{"compound": "zinc-blende GaAs", "space_group": "F-43m", "system": "N_As–V_Ga pair, charge -2, spin 1/2, about C1 symmetry, nucleus: Ga with 4 As at 2.47 to 2.50 Å, 5.77 Å from the atom with the most spin", "method": "DD-PBE0 on HSE06 geometries", "∫(ρ↑ − ρ↓) dV over the atom's Voronoi cell [electrons]": 0.034}
{"compound": "gaseous NiBr2", "system": "name: nickel dibromide", "method": "binary-encounter-Bethe (BEB) theory on Hartree-Fock orbitals with an ωB97M-V threshold", "remark": "not checked against measurements; Hartree-Fock's electronic state may differ from DFT's", "electron-impact ionisation rate coefficient for Maxwellian electrons at kT = 2 eV [m³/s]": 2.7e-16, "electron-impact ionisation rate coefficient for Maxwellian electrons at kT = 3 eV [m³/s]": 2.5e-15, "electron-impact ionisation rate coefficient for Maxwellian electrons at kT = 5 eV [m³/s]": 1.6e-14, "electron-impact ionisation rate coefficient for Maxwellian electrons at kT = 10 eV [m³/s]": 8.1e-14}